First-principles data

* Mg4TeO7 (F-43m), -3.6% biaxial strain in the (001) plane: PBEsol (remark: doubtful) hole mass (harmonic mean over directions) 1.854 m_e
* KGeI3 (No. 221): r2SCAN+D3(BJ) hole mass (harmonic mean over directions) 0.036 m_e
* LaScO3 (No. 161): vdW-DF-C09 (remark: doubtful) hole mass (harmonic mean over directions) 0.812 m_e
* Al5GaAs6 (No. 25), +1.5% biaxial strain in the (001) plane: PBE hole mass (harmonic mean over directions) 0.187 m_e, energy relative to the unstrained cell 3.370 meV/atom, mean in-plane stress, positive in tension 1.523 GPa
* TaScO4 (No. 30): r²SCAN hole mass (harmonic mean over directions) 2.716 m_e, shear modulus (Hill average) 79.34 GPa, Young's modulus (Hill average) 208.5 GPa
* Ge2ZrTiO6 (No. 123): r²SCAN (remark: doubtful) hole mass (harmonic mean over directions) 1.569 m_e
* ordered Hf0.5Zr0.5O2 (No. 11), -1.5% biaxial strain in the (010) plane: TPSS (remark: doubtful: the differences between the cells may be largely numerical noise or rounding) hole mass (harmonic mean over directions) 1.647 m_e
* zircon-type ZrSiO4: r²SCAN hole mass (harmonic mean over directions) 2.347 m_e
* Sn2Zn2P3As (No. 5), -1% biaxial strain in the (010) plane: PBE hole mass (harmonic mean over directions) 0.094 m_e, energy relative to the unstrained cell 1.271 meV/atom, mean in-plane stress, positive in tension -0.989 GPa
* Al2InP3 (No. 156), +1.2% shear strain between [0001] and [1-100]: PBE hole mass (harmonic mean over directions) 0.299 m_e, energy relative to the unstrained cell 0.366 meV/atom, shear stress 0.425 GPa
* ordered WS0.5Se1.5 (No. 156): GFN1-xTB (tight binding) hole mass (harmonic mean over directions) 0.758 m_e
* 6H-SiC (No. 186), -2% biaxial strain in the (0001) plane: GFN1-xTB (tight binding) hole mass (harmonic mean over directions) 1.029 m_e, energy relative to the unstrained cell 14.38 meV/atom, mean in-plane stress, positive in tension -10.52 GPa; vs measured: unstrained SiC (6H, P63mc): hole mass = 1 m_e
* α-Ge3N4, +2% biaxial strain in the (0001) plane: PBEsol (remark: doubtful) hole mass (harmonic mean over directions) 1.294 m_e
* AlGaLa2Se6 (No. 12): SCAN hole mass (harmonic mean over directions) 0.402 m_e
* SiC3 (No. 44), +1% uniaxial strain along [100]: PBEsol hole mass (harmonic mean over directions) 0.535 m_e, energy relative to the unstrained cell 1.515 meV/atom, uniaxial stress, positive in tension 6.108 GPa
* Zn3HgS2Se2 (No. 38), -1% biaxial strain in the (010) plane: WC hole mass (harmonic mean over directions) 0.213 m_e, energy relative to the unstrained cell 1.497 meV/atom, mean in-plane stress, positive in tension -1.038 GPa